DFT results

1. Au6CuIn2 (P4_2/mnm, #136), (001) surface plane, 8.0 Å film: r²SCAN mean distance to the nearest neighbour 2.758 Å, distance between the film's outermost nuclei 6.622 Å, shortest distance between two atoms 2.613 Å
2. HgBi2 (P-3m1, #164), (10-10) surface plane, 7.8 Å film: r²SCAN mean distance to the nearest neighbour 2.952 Å, distance between the film's outermost nuclei 5.922 Å, shortest distance between two atoms 2.930 Å
3. rhombohedral Ni3Se2 (R32, #155), (0001) surface plane, 9.5 Å film: r²SCAN mean distance to the nearest neighbour 2.340 Å, distance between the film's outermost nuclei 8.418 Å, shortest distance between two atoms 2.313 Å
4. Co4Zn (I4/m, #87), (110) surface plane, 11.8 Å film: r²SCAN mean distance to the nearest neighbour 2.421 Å, distance between the film's outermost nuclei 10.80 Å, shortest distance between two atoms 2.339 Å
5. Sr2ZnPAs (P2_1/m, #11), (100) surface plane, 21.1 Å film: HSE mean distance to the nearest neighbour 2.602 Å, distance between the film's outermost nuclei 19.22 Å, shortest distance between two atoms 2.272 Å
6. TiSiC2 (R3m, #160), (11-20) surface plane, 4.8 Å film: r²SCAN mean distance to the nearest neighbour 1.884 Å, distance between the film's outermost nuclei 3.363 Å, shortest distance between two atoms 1.793 Å
7. InAlS2 (I4/mcm, #140), (100) surface plane, 3.9 Å film: r²SCAN mean distance to the nearest neighbour 2.419 Å, distance between the film's outermost nuclei 2.282 Å, shortest distance between two atoms 2.261 Å
8. CeOBiS2 (P4/nmm, #129), (100) surface plane, 6.0 Å film: GGA-PBEsol mean distance to the nearest neighbour 2.535 Å, distance between the film's outermost nuclei 4.406 Å, shortest distance between two atoms 2.147 Å
9. BeZn3SeTe3 (Cm), (010) surface, 6.2 Å film: HSE mean distance to the nearest neighbour 2.432 Å, distance between the film's outermost nuclei 4.725 Å, shortest distance between two atoms 2.152 Å
10. Pt3Pd2Ga (C2/m), (010) surface, 4.2 Å film: r²SCAN mean distance to the nearest neighbour 2.618 Å, distance between the film's outermost nuclei 2.921 Å, shortest distance between two atoms 2.563 Å
11. GaAl3As3Sb (P3m1, #156), (11-20) surface plane, 6.1 Å film: HSE mean distance to the nearest neighbour 2.461 Å, distance between the film's outermost nuclei 4.907 Å, shortest distance between two atoms 2.404 Å
12. CsVSe3 (C222_1, #20), (110) surface plane, 19.4 Å film: r²SCAN mean distance to the nearest neighbour 2.601 Å, distance between the film's outermost nuclei 17.29 Å, shortest distance between two atoms 2.292 Å